Calculated properties

1. α-cristobalite SiO2(101) with 4.9 single silanols per nm², band of the torsion of OH bonded to Mo (one mode per cell) at the reacting site after the step O-MoCl4* + H2O + H2O → O-MoCl3(OH)* + HCl + H2O (earlier: MoCl5 binds at O-H and loses Cl as HCl), 1.6 nm² cell: rev-vdW-DF2 (remark: such values missed their lab check in r2SCAN+rVV10; the product may have lower forms) harmonic frequency 519 cm^-1
2. surface step SiN(ads) → N(ads) + Si(ads) on TaSi₂(101̄2) with Si termination: r2SCAN+rVV10//rev-vdW-DF2 (remark: the same calculation in rev-vdW-DF2 missed its lab check) activation energy from the adsorbed reactant 1.04 eV
3. the aqueous cleavage of the Si-O bond of Si(OSiH3)2(CH3)-OSiH3 (a cluster model of a low-k organosilicate) by HF with H3O⁺, 3 further explicit waters, etchant at 1 mol/L, its parts already together, direct path with no adduct: ωB97M-V/C-PCM//B3LYP-D4 (remark: this method missed its lab check; the change with temperature is unreliable) log10(k_Eyring/s⁻¹) per bond at 80 °C with 1 mol/L pre-associated etchant -2.8
4. β-Si₃N₄(0001) surface with 6.0 NH₂ and 6.0 NH groups per nm², etch step (*N)2(*NH)SiF + H2O(g) + H2O(g) → (*N)2SiF(OH)···*NH2 + H2O(g) (H2O adding across the Si-N back bond (to *NH), with a second H2O as the proton's relay), 1.50 nm² cell: transition-state theory on r2SCAN+rVV10 (remark: this method missed its lab check on barriers; a lower path may exist) lg(k/s⁻¹) at 25 °C, reactant already adsorbed -16.1, lg(k/s⁻¹) at 250 °C, reactant already adsorbed -4.3, lg(k/s⁻¹) at 600 °C, reactant already adsorbed 1.9
5. clean NiSi(010) (Pnma setting, b the shortest axis), N atom (in NH2; bonded to 2 H, and to Si of the surface; donating an H bond to N; one of 2 alike) of reacted N2H4 (split into 2 × NH2 (on Si)), coverage 0.89 per nm²: RPBE ΔSCF on r2SCAN+rVV10 geometries (remark: its lab check passed, but had no case like this; the thin slab distorts; the surface is metastable, as it has a lower form; other products may be lower) N 1s core-level binding energy relative to E_F (calibrated against one experimental peak) 397.72 eV
6. 2H-WS2 (P63/mmc), Au on W's site: DD-RSH-CAM (remark: a charge may not be stable; a lower state may be missing) lowest stable charge state -2 e
7. amorphous In-Zn oxide (In:Zn = 2:1), O atom (neighbours Zn at 2.03 Å (which has 4 O), In at 2.16 Å (5 O), In at 2.21 Å (5 O), In at 2.47 Å (6 O); 2.4 Å from the defect) at interstitial H (charge -1; as H on metal; nearest metals In at 1.8 Å, In at 1.9 Å, Zn at 2.9 Å, In at 3.0 Å and Zn at 3.4 Å): LAK ΔSCF on r2SCAN geometries (remark: not checked against measurements; a learned potential made the glass; usually not the lowest form at this charge; without the cell's charged background, about 0.2 eV higher per unit of positive charge) O 1s BE shift vs. mean O BE of the defect-free film -0.11 eV
8. SiCl₂ adsorbed on Si-precovered Rh(111) with 15.9 Si atoms per nm², 1.01 nm² cell: optB88-vdW//rev-vdW-DF2 (remark: the same calculation in rev-vdW-DF2 missed its lab check on clean surfaces) chemisorption or physisorption energy (negative if bound) -1.71 eV, ΔE_ads relative to the clean surface (positive = weaker adsorption) 1.64 eV
9. initially bare monoclinic ZrO2(-111), after adsorbing 0.8 HCl per nm², 1.33 nm² cell: HSE06//r2SCAN+rVV10 valence band maximum of the slab relative to vacuum -7.65 eV, LUMO level of the slab relative to vacuum -2.46 eV
10. gaseous SnH(NMe2)2, name: bis(dimethylamido)hydridotin: ωB97M-V without VV10//ωB97X-D3(BJ) μ_tot 0.80 D
11. the gas-phase ion-pair formation e⁻ + Si(allyl)(OMe)3 → Si(OMe)3⁺ + allyl⁻ + e⁻: ωB97M-V//ωB97X-D3(BJ) (remark: not checked against measurements) thermochemical threshold E_th(0 K) 8.99 eV
12. S at the Σ9 (111)/(-1-15)[1-10] asymmetric tilt grain boundary in fcc Cu, substituting for Cu, 3.01 solute atoms per nm²: LAK + Landauer transport (remark: the same calculation in r2SCAN missed its lab check on pure metals' clean boundaries; a lower structure may exist; may not be converged) solute-induced increase in specific grain boundary resistance 0.237 fΩ m², specific resistance 0.383 fΩ m², R̄ (incident from (111) grain) 29.6 %, R̄ (incident from (1̄1̄5) grain) 30.4 %, area-normalized Landauer conductance 0.7842 ×10¹⁵ S/m²
13. zincblende Si₀.₅Ge₀.₅, B at the Ge position paired with interstitial H, an ordered alloy, charge -1, spin 1/2, about C3v symmetry, nucleus: Si with 4 Ge at 2.40 to 2.41 Å, 6.79 Å from the atom with the most spin, mean of 3 alike: HSE06 hybrid DFT (remark: this charge is never the stable one; probably depends on the cell's size; rough, as it's sensitive to the k-mesh; the isotropic part lacks core polarization) ²⁹Si A-tensor principal component of least magnitude -8.82 MHz, median-magnitude eigenvalue of A(²⁹Si) -8.82 MHz, largest-magnitude principal component of A(²⁹Si) -8.90 MHz
14. reaction Mo(PhEt)* → Mo(cyclo[C(CHCH3)CHCHCHCHCH])* + H* on Mo(110), PhEt: ethylbenzene: r2SCAN+rVV10//rev-vdW-DF2 (remark: this method puts whole depositions too far uphill) ΔE_r (each adsorbed species calculated separately) -0.67 eV
15. a-InGaZnO₄ model prepared by cooling at 270 K/ps, interstitial H (charge 0; as H on metal; nearest metals Zn at 1.7 Å, In at 2.1 Å, Ga at 2.7 Å, Zn at 2.8 Å and Ga at 3.0 Å): HSE06 on r2SCAN geometries (remark: not checked against measurements; a learned potential made the glass; the structure isn't a minimum in HSE06; this form is never the stable one in HSE06) overall ESR hyperfine broadening from In, Ga and H nuclei (standard deviation σ) 34.5 mT, standard deviation of the full EPR spectrum due to In, Ga and H hyperfine splittings excluding the largest-contributing nucleus 15.6 mT, participation ratio P of the spin distribution (~170-atom cell, whole cell = 1) 0.038
16. reaction Rh(CH3CH(CH2)CH3)(PF3)2* → Rh(CH3C(CH2)CH3)(PF3)2* + H* on Al/Rh-terminated RhAl(110): RPBE//rev-vdW-DF2 (remark: this method puts whole depositions too far uphill; a bond is so stretched that an adsorbate may be little more than its pieces) ΔE_r (each adsorbed species calculated separately) -0.39 eV
17. amorphous gallium-zinc oxide (5:1 Ga:Zn), Ga atom (bonded to 4 O; 3.26 Å from the defect) at an O vacancy (charge +2; the missing O was bonded to 1 Ga and 2 Zn; nearest metals Ga at 2.3 Å, Zn at 2.9 Å, Ga at 2.9 Å, Zn at 2.9 Å and Ga at 3.3 Å): r2SCAN meta-GGA (remark: such values missed their lab check; a learned potential made the glass; the sign means little, as η is near 1) NQCC C_Q for Ga-71 -15.5 MHz, η (EFG) 0.93
18. gaseous MoHCl3: ωB97M(2)//PBE0-D3(BJ) broken-symmetry singlet–triplet energy difference, E(BS singlet) − E(triplet) 34.9 kJ/mol
19. amorphous gallium-zinc oxide (2:1 Ga:Zn), Ga atom (bonded to 4 O; 3.86 Å from the defect) at an O vacancy holding two H (charge 0; as two H on metals; the missing O was bonded to 3 Ga; nearest metals Ga at 1.9 Å, Ga at 2.0 Å, Ga at 2.4 Å, Ga at 3.3 Å and Ga at 3.4 Å): r2SCAN meta-GGA (remark: not checked against measurements; a learned potential made the glass; with the core hole its sign may differ) initial-state Ga 1s core-level binding energy shift relative to the Ga average in the defect-free film 0.16 eV, Ga 1s BE shift (initial state only, same atom, defective minus pristine) 0.13 eV
20. diamond cubic Si (Fd-3m), interstitial Sc, net spin 1 μB at charge +2 and 2 μB at charge +1: r2SCAN meta-GGA (remark: the spin is unsure; such values missed their lab check) reorganization energy in charge state +2, from the optimized geometry of charge state +1 0.05 eV, dimensionless Huang–Rhys coupling constant S for the defect relaxing in charge state +2 from its charge +1 geometry 2.0, effective vibrational energy ħΩ of the charge +2 state along the +2/+1 configuration coordinate 26 meV, reorganization energy in charge state +1, from the optimized geometry of charge state +2 0.05 eV, dimensionless Huang–Rhys coupling constant S for the defect relaxing in charge state +1 from its charge +2 geometry 1.9, effective vibrational energy ħΩ of the charge +1 state along the +2/+1 configuration coordinate 26 meV
21. hydrogenated amorphous silicon carbonitride (SiCN:H) with 21% H (modelled as Si46N32C26H28), one CH4 molecule, at one cell's lowest site, centred 2.3 Å from the nearest atom of the undisturbed glass, closest contact H to H 1.98 Å: rev-vdW-DF2 on r2SCAN+rVV10 geometries (remark: not checked against measurements; the glass is a bond-switching model; for the intact gas, which may also react with the glass) gas insertion energy E_ins (w.r.t. the free gas, negative for binding) -0.07 eV
22. elementary step CH₃N(CH₂)CH₃* + * → CH₃N(CH)CH₃* + H* on Ru(0001): harmonic transition-state theory on r2SCAN+rVV10//rev-vdW-DF2 (remark: the same calculation in rev-vdW-DF2 missed its lab check on barriers) base-10 logarithm of the forward reaction rate constant in s⁻¹ at 200 °C 10.2, base-10 logarithm of the forward reaction rate constant in s⁻¹ at 300 °C 10.7, base-10 logarithm of the forward reaction rate constant in s⁻¹ at 400 °C 11.1, log10 of the reverse reaction rate per site in s⁻¹ at unit coverages and 300 °C 7.5
23. phosphosilicate glass with one P to eight Si (modelled as Si32P4O74), reaction P-O + H2 → P-H + H-O of one molecule with one P-O bond, at one 1.58 Å bond picked for a low product, with the attacked P bonded to 4 O, and the leaving O to 1 P and 1 Si at an angle of 147° to the bond: r2SCAN+rVV10 (remark: barely checked against measurements; the glass is a bond-switching model; probably about 0.2 eV too low, to judge by coupled cluster on molecules; the highest of 2 saddles; the H passes by way of another atom; a higher saddle may lie on the way) energy of the activated complex relative to the free gas and the bare glass 2.09 eV, E_TS − E(lowest state of the molecule beside the bond) 2.13 eV
24. the gas-phase dissociative ionization e⁻ + SiF2BrI → SiF2Br⁺ + I + 2 e⁻: ωB97M-V//ωB97X-D3(BJ) (remark: not checked against measurements) thermochemical threshold E_th(0 K) 11.53 eV